Simulation summary

monoclinic HfO2 (P21/c), interstitial Hf, charge -1, spin 1/2, about C1 symmetry, nucleus: Hf with 7 O at 2.12 to 2.28 Å and 1 Hf at 2.65 Å, 2.65 Å from the atom with the most spin by r2SCAN on HSE06 geometries (remark: hardly checked against measurements for such a metal; the orbital term is left out, and may be large; the isotropic part lacks core polarization) → ¹⁷⁷Hf Fermi contact hyperfine interaction 74.6 MHz, dipolar ¹⁷⁷Hf hyperfine coupling constant T (A∥ = a_iso + 2T) 10.3 MHz
monoclinic HfZrO4 (Pc, no. 7), F_O–v_O, polar orthorhombic phase, Hf and Zr in alternate (001) planes, charge 0, spin 1/2, on the O site with 2 Hf and 1 Zr at a mean 2.11 Å and the O site with 2 Hf and 2 Zr at a mean 2.19 Å, about C1 symmetry, nucleus: Hf with 6 O at 2.07 to 2.38 Å, 3.27 Å from the atom with the most spin by PBEsol on HSE06 geometries (remark: hardly checked against measurements for such a metal; the orbital term is left out, and may be large; the isotropic part lacks core polarization) → ¹⁷⁷Hf Fermi contact hyperfine interaction 2.60 MHz, dipolar ¹⁷⁷Hf hyperfine coupling constant T (A∥ = a_iso + 2T) 3.75 MHz